formula & space group & case & functional & shortest Mn–N interatomic distance [Å] & Mn–N distance (2nd to 4th nearest N atoms) [Å] \\
\hline
wurtzite AlN & P63mc & Mn on Al's site, neutral, 4 unpaired electrons & PBEsol & 1.91 & 1.96 \\